DFT results

Compound; System; Method; Remark; Shorter reacting Si-O distance at the transition state [Å]; Longer reacting Si–O bond distance at the saddle point [Å]; Reacting Mo···O separation at the transition state [Å]
β-Si3N4(0001) with 6.0 OH and 6.0 NH per nm²; "reaction O-[C4H12NSi]* + MoO2Cl2 → O-MoOCl2(O[C4H12NSi])* at a full inhibitor layer of bis(dimethylamino)dimethylsilane (bound by SiMe2(NMe2)2 + H* → SiC4H12N* + C2H7N; 2.0 per nm²), less one molecule per cell,, 1.50 nm² cell"; r2SCAN+rVV10; the slab has a lower form; 1.87; 2.20; 2.20